NbRh2 in Cmmm, orthorhombic was studied in DFT-r2SCAN, where its bulk modulus equals 256 GPa.
Sb2S3 in R-3m, rhombohedral was studied in r2SCAN+rVV10, where its gap slope with pressure equals -137 meV/GPa, its calculated gap slope with log volume equals 4.40 eV, its calculated least direct gap slope with log volume equals 4.40 eV and its hydrostatic bulk modulus equals 32.1 GPa. Experiment gives Sb2S3 (Pnma) a pressure slope of the gap of -70 meV/GPa and a bulk modulus of 26.9 GPa.
Within DFT-r2SCAN, La2NiPdSb2 in P-6m2 is found to have a formation energy of -1.1 eV per atom.
MgGaBi in Pnma, orthorhombic was studied in r2SCAN+rVV10, where its width of hyperbolic range equals 0.00 eV and its mean interband ε2 from 800 to 2500 nm equals 44.
Within r2SCAN+rVV10, RbKAgAs in Ama2 is found to have a hole mass (along b) of 2.6 m_e, a hole mass (along a) of 3.3 m_e and a hole mass (along c) of 9.9 m_e.
NbMoTe4 in Pm was studied in r2SCAN+rVV10, where its magnetic moment equals 0.0 μB per atom.
Within r2SCAN+rVV10, AuNb4P2S20 in C2/c, monoclinic is found to have a formation energy of -0.7 eV per atom.
Within DFT-r2SCAN, Ta2Ni9Zn in P4/mmm, tetragonal is found to have an electrons per atom (filled shells, Ta 5d) of 4.1, a band centre from the Fermi level (filled shells, Ta 5d) of -4.07 eV, an electrons per atom (filled shells, Ni 3d) of 8.9, a band centre from the Fermi level (filled shells, Ni 3d) of -2.55 eV, an electrons per atom (filled shells, Zn 3d) of 10 and a band centre from the Fermi level (filled shells, Zn 3d) of -7.53 eV.
Within r2SCAN+rVV10, CaSb2 in Cmcm, orthorhombic is found to have an electrons per atom (filled shells, Sb 5s) of 1.8, a band centre from the Fermi level (filled shells, Sb 5s) of -9.31 eV, an electrons per atom (filled shells, Sb 5p) of 3.8 and a band centre from the Fermi level (filled shells, Sb 5p) of -2.81 eV.
Zr6PdAu5 in C2/m was studied in DFT-r2SCAN, where its formation energy equals -0.5 eV per atom.
Within r2SCAN+U, Co2GeO3 in P-1, triclinic is found to have a mean Bader basin volume (Co) of 10.6 Å³, a mean Bader basin volume (Ge) of 15.2 Å³ and a mean Bader basin volume (O) of 12.8 Å³.
Ba2CaBi2CuF14 in C2/c was studied in r2SCAN+U, where its electrons per atom (filled shells, Cu 3d) equals 9.1, its band centre from the valence band top (filled shells, Cu 3d) equals -2.87 eV, its electrons per atom (filled shells, F 2p) equals 5.7 and its band centre from the valence band top (filled shells, F 2p) equals -2.51 eV.
V3C2 in R-3c, rhombohedral was studied in DFT-r2SCAN, where its permittivity at 633 nm (ε1) equals -0.44 and its permittivity at 633 nm (ε2) equals 25.
LaSc2 in R-3m, rhombohedral was studied in DFT-r2SCAN, where its bulk modulus equals 40 GPa.
Zr8Ga4CN3 in P-3m1, trigonal was studied in DFT-r2SCAN, where its interband ε2 (0.5 eV) equals 45, its interband ε2 (0.75 eV) equals 28, its interband ε2 (1 eV) equals 29, its interband ε2 (1.25 eV) equals 26, its interband ε2 (1.5 eV) equals 22 and its interband ε2 (2 eV) equals 21.
Sc6CrSb2 in P-62m, hexagonal was studied in DFT-r2SCAN, where its elastic constant (C11) equals 136 GPa, its elastic constant (C12) equals 42.1 GPa, its elastic constant (C13) equals 41.6 GPa, its elastic constant (C33) equals 106 GPa and its elastic constant (C44) equals 53.5 GPa.